{"compound": "a-InWZnO_x (In:W:Zn = 3:1:2)", "method": "TASK", "remark": "a learned potential made the glass; not checked against measurements", "mean effective mass of electrons [m_e]": 0.478}
{"compound": "amorphous oxide of indium and silicon, metal atomic ratio 5:1", "method": "TASK", "remark": "a learned potential made the glass; not checked against measurements", "mean effective mass of electrons [m_e]": 0.298}
{"compound": "a-InGaZnO_x (In:Ga:Zn = 10:1:1)", "method": "DFT-r2SCAN", "remark": "a learned potential made the glass; not checked against measurements", "mean effective mass of electrons [m_e]": 0.200}
{"compound": "amorphous oxide of indium and zinc, metal atomic ratio 5:1", "method": "DFT-HSE06", "remark": "a learned potential made the glass; not checked against measurements", "mean effective mass of electrons [m_e]": 0.217}